Nd2NiAl4Ge2 [I4/mmm] by phonons alone in r2SCAN, at 300 K → mean free path of conduction electrons at 300 K with the r2SCAN meta-GGA 8.0 nm
Cu3TiSe4 [P-43m, cubic] by phonons alone in r2SCAN, at 300 K → mean free path of conduction electrons at 300 K with the r2SCAN meta-GGA 1.7 nm
ScNi2Ga [Fm-3m, cubic] by phonons alone in r2SCAN, at 300 K → mean free path of conduction electrons at 300 K with the r2SCAN meta-GGA 4.9 nm
Nb8GaC4 [C2/m, monoclinic] by phonons alone in r2SCAN, at 300 K → mean free path of conduction electrons at 300 K with the r2SCAN meta-GGA 3.0 nm